Computed values

| formula | symmetry | case | functional | remark | result |
|---|---|---|---|---|---|
| RuFe2Pt | P4/mmm | +0.5% biaxial strain in the (001) plane | PET-OMat-S (machine-learned potential) | - | E_strain 0.365 meV atom⁻¹; ⟨σ∥⟩ (tension positive) 0.883 GPa |
| O3PbV | P4mm | +1.5% equibiaxial strain in (001) | CHGNet 0.3.0 (machine-learned potential) | doubtful: it relaxed to a cell whose proportions differ from the given one's by over 8% | E_strain 2.625 meV atom⁻¹; ⟨σ∥⟩ (tension positive) 1.837 GPa |
| NbO5P | P4/nmm | -2% equibiaxial strain in (001) | PBE | - | E_strain 9.065 meV atom⁻¹; ⟨σ∥⟩ (tension positive) -5.538 GPa |
| ordered Ge0.25Si0.75 | P-4m2 | +2% equibiaxial strain in (100) | PBE | - | E_strain 9.684 meV atom⁻¹; ⟨σ∥⟩ (tension positive) 3.559 GPa |
| B2 AgZn | - | uniaxially strained by +0.75% along [110] | PBE | doubtful: the k-mesh, or the interpolation on it, may be too coarse | E_strain -1.217 meV atom⁻¹; stress along the uniaxial loading direction (positive for tension) -0.925 GPa |
| alpha-Cr2O3 | - | uniaxially strained by +0.75% along [11-20] | rigid-ion Morse (force field) | - | E_strain 0.497 meV atom⁻¹; stress along the uniaxial loading direction (positive for tension) 2.176 GPa |
| NaGe5 | P-421m | +2% uniaxial strain along [110], other dimensions held | MACE-MPA-0 (machine-learned potential) | - | E_strain 2.648 meV atom⁻¹; stress along the uniaxial loading direction (positive for tension) 1.912 GPa |
| GaI3O9 | P63 | (0001)-plane biaxial strain: +3.6%, cell clamped out of plane | PBE | - | E_strain 8.021 meV atom⁻¹; ⟨σ∥⟩ (tension positive) 2.449 GPa |
| ordered Ge1.5Si1.5N4 | C2 | +2.4% equibiaxial strain in (010) | PBE | - | E_strain 11.77 meV atom⁻¹; ⟨σ∥⟩ (tension positive) 7.484 GPa |
| Al2Ga2GeO8 | C2/m | uniaxially strained by -0.5% along [010] | PET-MAD-S 1.6 (machine-learned potential) | - | E_strain 0.235 meV atom⁻¹; stress along the uniaxial loading direction (positive for tension) -1.581 GPa |
| In3Al2GaSe4Te2 | - | sheet, +3% uniaxial strain along a shortest lattice vector, other dimensions held | PBEsol | - | E_strain 5.151 meV atom⁻¹; 2D uniaxial stress σ (positive in tension) 1.609 N/m |
| N4NbTaZr2 | P-6m2 | +0.75% equibiaxial strain in (11-20) | PET-OMat-S (machine-learned potential) | - | E_strain 2.143 meV atom⁻¹; ⟨σ∥⟩ (tension positive) 3.977 GPa |
| RuIr | P4/mmm | +2.25% shear strain between [001] and [110] | MACE-MPA-0 (machine-learned potential) | - | E_strain 6.599 meV atom⁻¹; tangential stress 6.600 GPa |
| MgZn5O6 | P3m1 | +2% biaxial strain in the (0001) plane, other dimensions held | PET-OMat-S+D3(BJ) (machine-learned potential) | - | E_strain 8.567 meV atom⁻¹; ⟨σ∥⟩ (tension positive) 5.532 GPa |
| Hf3ZrS3Se5 | P3m1 | +1.2% biaxial strain in the (0001) plane | PET-OMAD-S+D3(BJ) (machine-learned potential) | - | E_strain 2.563 meV atom⁻¹; ⟨σ∥⟩ (tension positive) 1.565 GPa |
| CoNbRu5Ta | Immm | uniaxially strained by +3% along [100], zero transverse strain | MACE-MPA-0 (machine-learned potential) | - | E_strain 15.08 meV atom⁻¹; stress along the uniaxial loading direction (positive for tension) 10.61 GPa |
| Cu2O | Pn-3m | +3% biaxial strain in the (111) plane | PBE+D3(BJ) | doubtful: it includes the strain energy of another functional's geometry | E_strain 3.715 meV atom⁻¹ |
| zinc-blende AsIn | - | uniaxially strained by +1.5% along [111], zero transverse strain | PET-OMat-S (machine-learned potential) | - | E_strain 1.939 meV atom⁻¹; stress along the uniaxial loading direction (positive for tension) 1.390 GPa |
| S6TaTe2W3 | P3m1 | uniaxially strained by +0.75% along [1-100] | PBE+D3(BJ) | - | E_strain 0.432 meV atom⁻¹; stress along the uniaxial loading direction (positive for tension) 0.870 GPa |
| NZr2 | P42/mnm | (001)-plane biaxial strain: -4.5%, cell clamped out of plane | PET-OMat-S (machine-learned potential) | - | E_strain 92.00 meV atom⁻¹; ⟨σ∥⟩ (tension positive) -23.56 GPa |
| HfO4V | Cmmm | uniaxially strained by -0.8% along [100] | SevenNet-0 (machine-learned potential) | - | E_strain 0.772 meV atom⁻¹; stress along the uniaxial loading direction (positive for tension) -2.676 GPa |
| AlInN2Zr4 | P-6m2 | (0001)-plane biaxial strain: +2%, cell clamped out of plane | PET-OMAD-S (machine-learned potential) | - | E_strain 12.20 meV atom⁻¹; ⟨σ∥⟩ (tension positive) 5.650 GPa |
| Ga5P2As3 | Cm | +4.5% uniaxial strain along [100], other dimensions held | GFN1-xTB (tight binding) | - | E_strain 15.83 meV atom⁻¹; stress along the uniaxial loading direction (positive for tension) 4.592 GPa |
| OSn | - | freestanding sheet, +2% in-plane biaxial strain | PBE | - | E_strain 5.478 meV atom⁻¹; avg. in-plane σ2D (tension > 0) 1.352 N/m |
| Ba3MgNb2O9 | P-3m1 | -2.4% uniaxial strain along [0001] | SevenNet-l3i5 (machine-learned potential) | - | E_strain 5.480 meV atom⁻¹; stress along the uniaxial loading direction (positive for tension) -5.178 GPa |
| AlCo2CuO4 | C2/m | -2% equibiaxial strain in (001) | PET-OMat-S (machine-learned potential) | - | E_strain 9.094 meV atom⁻¹; ⟨σ∥⟩ (tension positive) -7.054 GPa |
| CCaFKO3 | P-6m2 | (0001)-plane biaxial strain: -3.6%, cell clamped out of plane | PET-OMat-S (machine-learned potential) | - | E_strain 17.45 meV atom⁻¹; ⟨σ∥⟩ (tension positive) -5.794 GPa |
| MgTe3Zn2 | P3m1 | (11-20)-plane biaxial strain: +1.6%, cell clamped out of plane | PBEsol | - | E_strain 4.566 meV atom⁻¹; ⟨σ∥⟩ (tension positive) 1.572 GPa |
| As2LaRu3 | P6/mmm | -0.8% equibiaxial strain in (0001) | PBEsol | doubtful | E_strain 1.759 meV atom⁻¹ |
| C5Ti8 | R-3m | -0.5% equibiaxial strain in (11-20) | PET-OMat-S (machine-learned potential) | - | E_strain 0.681 meV atom⁻¹; ⟨σ∥⟩ (tension positive) -1.774 GPa |
| O3SnZn | R3c | +2% equibiaxial strain in (0001) | PET-OMAD-S (machine-learned potential) | - | E_strain 8.829 meV atom⁻¹; ⟨σ∥⟩ (tension positive) 6.223 GPa |
| CaLiN | Pnma | (001)-plane biaxial strain: +2%, cell clamped out of plane | PBEsol | - | E_strain 5.433 meV atom⁻¹; ⟨σ∥⟩ (tension positive) 3.337 GPa |